r²SCAN predicts that ordered Ta0.5Nb0.5Rh3 [P4/mmm, tetragonal] has a reflectance R at λ = 589 nm of 63.41 %, an extinction coefficient at 589 nm of 4.321 and a refractive index n (λ = 193 nm) of 0.901. mBJ predicts that ZnBa3O4 [Amm2, orthorhombic] has a reflectance R at λ = 589 nm of 8.143 %, a refractive index n (λ = 589 nm) of 1.799, an extinction coefficient at 589 nm of 0.000, a refractive index n (λ = 193 nm) of 2.280 and an extinction coefficient at 193 nm of 0.606. MS-B86bl gives MgCuSTe [P4/mmm] a reflectance R at λ = 589 nm of 16.09 %, a refractive index n (λ = 589 nm) of 1.846, an extinction coefficient at 589 nm of 0.837, a refractive index n (λ = 193 nm) of 2.121 and an extinction coefficient at 193 nm of 1.779. PBEsol gives Al3Cu [P6_3/mmc, hexagonal] a reflectance R at λ = 589 nm of 89.01 %, a refractive index n (λ = 589 nm) of 1.159, an extinction coefficient at 589 nm of 6.125, a refractive index n (λ = 193 nm) of 0.449 and an extinction coefficient at 193 nm of 2.099. r²SCAN predicts that CaRhAs [P42/mmc] (remark: doubtful) has a reflectance R at λ = 589 nm of 56.10 %, a refractive index n (λ = 589 nm) of 1.048, an extinction coefficient at 589 nm of 2.314 and a refractive index n (λ = 193 nm) of 1.691. PBEsol predicts that Cu4Al [P213] has a reflectance R at λ = 589 nm of 66.95 %, a refractive index n (λ = 589 nm) of 2.294, an extinction coefficient at 589 nm of 4.112, a refractive index n (λ = 193 nm) of 1.137 and an extinction coefficient at 193 nm of 1.741. MGGAC predicts that Pt3Pd3W2 [C222, orthorhombic] has a reflectance R at λ = 589 nm of 57.50 %, a refractive index n (λ = 589 nm) of 4.625, an extinction coefficient at 589 nm of 3.448, a refractive index n (λ = 193 nm) of 0.993 and an extinction coefficient at 193 nm of 2.091. v2-sregTM predicts that MgPdAu6 [I4/mmm] has a reflectance R at λ = 589 nm of 60.16 %, a refractive index n (λ = 589 nm) of 1.711, an extinction coefficient at 589 nm of 3.135, a refractive index n (λ = 193 nm) of 1.413 and an extinction coefficient at 193 nm of 1.486. rev-vdW-DF2 gives ZnCu2CdO4 [Pmm2, orthorhombic] (cell parameters taken from MgCu2ZnO4) a reflectance R at λ = 589 nm of 22.15 %, a refractive index n (λ = 589 nm) of 1.998, an extinction coefficient at 589 nm of 1.130, a refractive index n (λ = 193 nm) of 1.545 and an extinction coefficient at 193 nm of 1.438. r²SCAN predicts that Al3Ir2 [I4/mmm, tetragonal] has a reflectance R at λ = 589 nm of 37.70 %, a refractive index n (λ = 589 nm) of 3.347, an extinction coefficient at 589 nm of 1.610, a refractive index n (λ = 193 nm) of 2.271 and an extinction coefficient at 193 nm of 2.338. PBEsol gives InGa3AsSb3 [Amm2] (on the lattice of InAl3AsSb3) a reflectance R at λ = 589 nm of 43.03 %, a refractive index n (λ = 589 nm) of 3.897, a refractive index n (λ = 193 nm) of 0.716 and an extinction coefficient at 193 nm of 2.180. PBEsol predicts that InNi2 [Cmcm, orthorhombic] (-1.5% [100] uniaxial strain) has a reflectance R at λ = 589 nm of 53.73 %, a refractive index n (λ = 589 nm) of 1.900, an extinction coefficient at 589 nm of 2.831, a refractive index n (λ = 193 nm) of 1.311 and an extinction coefficient at 193 nm of 2.275.